formula	system	functional	In-O distance (bond to the leaving group) [Å]	magnitude of the imaginary frequency [cm-1]
the second transition state in the aqueous cleavage of the In-O bond of In(OH)2(H2O)-OGa(OH)2(H2O) (a cluster model of an oxide of In, Ga, Zn or Sn, such as IGZO or ITO) by H3PO4	3 further explicit waters, etchant at 1 mol/L, a path on which the metal first binds the new group; at this point: In-O breaks	B3LYP-D4/C-PCM	2.762	83
transition state for acid hydrolysis of the In-O bond of In(OH)2(H2O)-OIn(OH)2(H2O) (an In2O3 cluster model) by H3O⁺ in water	3 further explicit waters, etchant at 1 mol/L, hydrolysis; at this point: In-O breaks	B3LYP-D4/C-PCM	2.954	79